With PBEsol on HSE06 geometries, we obtain for N on O's site next to Zr on Hf's site in monoclinic HfO2 (P21/c) (charge +2, spin 1/2, on the O site with 3 Hf at a mean 2.08 Å, about C1 symmetry, nucleus: Hf with 7 O at 2.03 to 2.26 Å, 3.1 Å from the atom with the most spin) a site spin magnetisation (Voronoi-cell integration) of 0.012 electrons. Calculations on the Si_C–Oᵢ pair in 4H-carborundum (P6₃mc, no. 186) (4H polytype, charge -1, spin 1/2, on the hexagonal site of C, about Cs symmetry, nucleus: Si with 3 C at 1.86 to 1.89 Å and 1 Si at 2.22 Å, 2.22 Å from the atom with the most spin) with DD-PBE0 on HSE06 geometries (remark: this charge is never the stable one) yield a site spin magnetisation (Voronoi-cell integration) of 0.175 electrons. Calculations on Os_Ti in tetragonal strontium titanium trioxide (charge +1, spin 3/2, about C1 symmetry, nucleus: Ti with 6 O at 1.87 to 2.04 Å, 3.93 Å from the atom with the most spin, mean of 3 alike) with HSE06 (remark: some of the distortion may be the host's own) yield a site spin magnetisation (Voronoi-cell integration) of 0.009 electrons, a p-orbital spin population in the atom's PAW sphere of -0.001 electrons and an atomic d spin population ρ_d (PAW sphere) of 0.008 electrons. Calculations on Nb_Si in β-trisilicon tetranitride (P6₃/m, no. 176) (charge 0, spin 1/2, about Cs symmetry, nucleus: Si with 4 N at 1.70 to 1.73 Å, 3.2 Å from the atom with the most spin) with r2SCAN on HSE06 geometries yield a site spin magnetisation (Voronoi-cell integration) of 0.007 electrons.